First-principles data

formula & symmetry & system & theory & remark & surface formation energy [J m⁻²] \\
\hline
ReCo3Ge5Te3(111) surface & Pc & nonmagnetic calculation & r2SCAN meta-GGA & may be polar & 0.92 \\